* SnSc2MgO6 (R3), point defect Zn_Mg, 1 in every 4 substituted: PET-OMat-S (machine-learned potential) substitution energy 2.85 eV
* TaSn4S5Se5 (Cm), sheet, 1 layer: rVV10 formation energy -0.39 eV per atom
* MoSr3O6 (R-3), point defect Sc_Sr, 1 in every 12 substituted: HSE calculated widest gap near the Fermi level 2.308 eV, calculated gap between filled and empty levels 1.605 eV, net spin moment of the cell 1 μB, largest spin moment on one atom 0.566 μB
* AlGaCu2Te4 (I-4), point defect Ge_Al, 1 in every 4 substituted: GGA-PBEsol substitution energy 1.39 eV
* IrCo3Ti2 (R-3m): r2SCAN-L density of states within about 0.4 eV of the Fermi level 1.427 states/eV per atom
* TlLuS2 (R-3m), point defect In_Tl, 1 in every 7 substituted: MS0 (remark: doubtful: it includes the strain energy of another functional's geometry) substitution energy 0.44 eV
* Sn5PbTe6 (C2/m), (010) facet, 13.4 Å slab: HSEsol (remark: doubtful: it includes the strain energy of another functional's geometry) surface energy 0.31 J/m²
* Si (Ia-3), Ga substituting for Si, 1 in 64: r²SCAN lattice constant a 6.647 Å, mean distance from the doped site to its 4 nearest neighbours 2.435 Å, change in volume per atom 0.007 %
* CaAs2 (Pnma), (001) facet, 5.2 Å slab: r²SCAN calculated band gap 0.00 eV
* RbInSeS (P2/m): HSE calculated band gap 2.25 eV
* Zr2Pd3NiAl2 (P3m1), neutral Al vacancy (next to 3 Ni and 3 Pd), 32-atom cell, from the pure elements: HSE (remark: doubtful: it includes the strain energy of another functional's geometry) formation energy 3.14 eV
* Nb4AsP3 (Pmm2), point defect Mo_Nb (site 1 of 6), 1 in every 16 substituted: BEEF-vdW calculated gap between filled and empty levels 0.000 eV
* SnIn5Sr3Ba2 (P-6m2), neutral point defect V_Sr (5-fold site), periodic cell with 33 atoms: HSE density of states within about 0.4 eV of the Fermi level 0.399 states/eV per atom
* CuSr2O2Cl2 (I4/mmm), neutral point defect V_Cl, periodic cell with 35 atoms: r²SCAN mean outward shift of the defect site's first shell of neighbours -0.025 Å, largest shift of a host atom 0.129 Å
* Ge4S2SeTe (R3m): r2SCAN+SOC (remark: doubtful: it includes the strain energy of another functional's geometry) formation energy -0.12 eV per atom
* Sc4As2PS (Imma): PET-OMAD-S (machine-learned potential) formation energy -1.64 eV per atom
* In2O3 (C2/m): TM (remark: doubtful: it includes the strain energy of another functional's geometry) formation energy -1.68 eV per atom [measured: In2O3 (cubic, Ia-3): formation enthalpy = -925.79 kJ/mol (298.15 K)]
* CuTi5Sb2 (C2/c), point defect Li_Cu, 1 in every 4 substituted: PET-OMat-S (machine-learned potential) substitution energy 1.07 eV
* La2Mg (P4/mmm), (110) facet, 7.9 Å slab: SG4 density of states within about 0.2 eV of the Fermi level 1.341 states/eV per atom
* In4AuIrSr2 (Amm2), (010) facet, 11.2 Å slab: r2SCAN+SOC density of states within about 0.2 eV of the Fermi level 0.602 states/eV per atom
* BaAl2S4, (100) film, about 8 Å thick (on the ordered crystal's own axes), with O for the outermost S: HISS calculated band gap 4.76 eV
* Ti5HfN6 (P4/mmm), neutral point defect V_N (site 3 of 4), periodic cell with 48 atoms: r²SCAN density of states within about 0.4 eV of the Fermi level 0.420 states/eV per atom
* Ga2V8C3N3 (P-3m1), point defect Fe_Ga, doped with 25% iron: PBEsol+DMFT largest lasting moment of a d shell in the paramagnet 1.748 μB, largest instantaneous moment of a d shell 2.421 μB
* Rb2P3 (Fmmm), neutral point defect V_P (site 2 of 2), periodic cell with 30 atoms: DD-r2SCANH calculated gap between filled and empty levels 1.331 eV, net spin moment of the cell 1 μB, largest spin moment on one atom 0.267 μB
* scheelite-type VScO4 (I41/a), point defect Pt_V, 1 in every 4 substituted: r2SCAN+rVV10 substitution energy 8.94 eV
* Ta3B4 (Immm), Br substituting for B (3-fold site), 1 in 20: r²SCAN density of states within about 0.4 eV of the Fermi level 0.335 states/eV per atom
* NaCl-type ScSe, point defect Ge_Sc, 1 in every 16 substituted: MACE-MPA-0 (machine-learned potential) substitution energy 3.27 eV
* NbZr4C5 (I4/mmm), point defect W_Zr (site 2 of 2), doped with 5% tungsten: GGA-PBEsol density of states within about 0.4 eV of the Fermi level 0.248 states/eV per atom
* BiSe2 (C2/m), 2D sheet, 1-layer-thick film: DFT-LDA electron affinity 4.50 eV
* AlTaZrC (P63mc): HSE density of states within about 0.2 eV of the Fermi level 0.275 states/eV per atom
* Rb2ReI6 (Fm-3m): HSE12 (remark: not the ground state) calculated band gap 2.42 eV
* AlCu2Ag (Pmmn), (100) facet, 4.3 Å slab: PET-OMat-S (machine-learned potential) surface energy 1.07 J/m²